With DFT (r2SCAN), we obtain for AlSiCN in Pmn2_1 a formation energy of -0.9 eV/atom.
With hybrid DFT (HSE06), we obtain for pyrite-type MgTe2 in Pa-3 a formation energy of -0.7 eV/atom.